Simulation summary

DFT (PBEsol) gives BSi₂As in #122 (biaxially strained by +0.75% in the (001) plane) a total energy per atom referenced to zero strain of 1.198 meV per atom and an average in-plane stress (tensile positive) of 1.587 GPa. SevenNet-0 (machine-learned potential) gives ZnRhF6 in R-3 (+2.4% biaxial strain in the (0001) plane) a total energy per atom referenced to zero strain of 1.134 meV per atom and an average in-plane stress (tensile positive) of 0.617 GPa. r2SCAN-L gives Zn₃S₂Te in #119 (-1.5% strain along [001], no Poisson relaxation) a total energy per atom referenced to zero strain of 3.299 meV per atom and a tension-positive uniaxial stress of -1.363 GPa. Tersoff (force field) predicts that ordered Ge₀.₁₂₅Si₀.₈₇₅ in #8 (biaxially strained by -1.6% in the (001) plane) has a total energy per atom referenced to zero strain of 5.622 meV per atom and an average in-plane stress (tensile positive) of -2.802 GPa. rVV10 predicts that In2TeS4 in C2/m (-2.25% biaxial strain in the (001) plane) has a total energy per atom referenced to zero strain of 4.070 meV per atom and an average in-plane stress (tensile positive) of -1.100 GPa. r2SCAN+D3(BJ)-ATM gives TaTe4 in P4/mcc (+1.12% shear strain between [110] and [001]) a total energy per atom referenced to zero strain of 0.132 meV per atom and a shearing stress (τ) of 0.142 GPa. DFT (PBEsol) gives ordered Mg₀.₅Zn₀.₅Te in #26 (biaxially strained by -2.4% in the (100) plane) a total energy per atom referenced to zero strain of 7.698 meV per atom and an average in-plane stress (tensile positive) of -1.629 GPa. DFT-LDA predicts that RhLiS₂ in #164 (strained +4.5% in shear between [0001] and [11̄00]) has a total energy per atom referenced to zero strain of 3.439 meV per atom and a shearing stress (τ) of 1.622 GPa. r2SCAN+D4 predicts that Ag2CdI4 in I-42m (+2.4% biaxial strain in the (100) plane) has a total energy per atom referenced to zero strain of 1.845 meV per atom and an average in-plane stress (tensile positive) of 0.312 GPa. GFN1-xTB (tight binding) gives Al₃PAs₂ in #119 (biaxially strained by +1.6% in the (110) plane) a total energy per atom referenced to zero strain of 2.816 meV per atom and an average in-plane stress (tensile positive) of 1.277 GPa. r2SCAN+D3(BJ) predicts that Zn₃MgSe₂Te₂ in #156 (biaxially strained by -3.6% in the (0001) plane) has a total energy per atom referenced to zero strain of 23.54 meV per atom and an average in-plane stress (tensile positive) of -4.204 GPa. r2SCAN meta-GGA predicts that In3Ga2P4As in Imm2 (-1.5% biaxial strain in the (001) plane) has a total energy per atom referenced to zero strain of 3.734 meV per atom and an average in-plane stress (tensile positive) of -1.694 GPa. r2SCAN meta-GGA gives ordered Cs₀.₂₅K₀.₇₅H in #139 (biaxially strained by +1.6% in the (001) plane) a total energy per atom referenced to zero strain of 1.218 meV per atom and an average in-plane stress (tensile positive) of 0.458 GPa. r2SCAN meta-GGA gives AlGa₂NP₂ in #156 (biaxially strained by +2% in the (0001) plane) a total energy per atom referenced to zero strain of 8.895 meV per atom and an average in-plane stress (tensile positive) of 4.055 GPa. r2SCAN meta-GGA predicts that AuPd₂V in #123 (uniaxial [100] strain of -1.5%) (remark: doubtful) has a total energy per atom referenced to zero strain of 2.637 meV per atom. r2SCAN meta-GGA gives AlInScN₃ in #156 (biaxially strained by -1% in the (0001) plane) a total energy per atom referenced to zero strain of 3.800 meV per atom and an average in-plane stress (tensile positive) of -5.372 GPa.